Computed values

When a freestanding (001)-oriented ZrO2 thin film 8 cation layers thick, cut from the ferroelectric orthorhombic Pca2_1 phase (polar direction c, 27 Å² surface cell with 1 H⁺ attached to the negative face and 1 OH⁻ to the positive face) is calculated with r²SCAN+rVV10 (remark: not checked against measurements), the relative change in interlayer spacing from the bulk value for cation layers 1 and 2 (layer 1 at the positive face of the polarisation) is -3.8 %, the relative change in interlayer spacing from the bulk value for cation layers 2 and 3 (layer 1 at the positive face of the polarisation) is -0.5 %, the relative change in interlayer spacing from the bulk value for cation layers 3 and 4 (layer 1 at the positive face of the polarisation) is -0.4 %, the relative change in interlayer spacing from the bulk value for cation layers 4 and 5 (layer 1 at the positive face of the polarisation) is -0.1 %, the relative change in interlayer spacing from the bulk value for cation layers 5 and 6 (layer 1 at the positive face of the polarisation) is -0.1 % and the relative change in interlayer spacing from the bulk value for cation layers 6 and 7 (layer 1 at the positive face of the polarisation) is 0.6 %.